DFT results

Crystal & System & Method & Remark & Oxygen-17 quadrupolar coupling C_Q [MHz] \\
\hline
amorphous InGaZnO$_4$ with a low mass density of 5.24 g cm⁻³ & O atom (bonded to 3 In and 1 Zn; 3.42 Å from the defect) at an O vacancy holding two H (charge +2; as one H on metal and a hydroxyl; the missing O was bonded to 2 Ga and 1 Zn; nearest metals Ga at 1.8 Å, Zn at 2.0 Å, Ga at 2.7 Å, Zn at 3.1 Å and Zn at 3.6 Å) & LAK on r2SCAN geometries & such values missed their lab check; a learned potential made the glass & 2.15 \\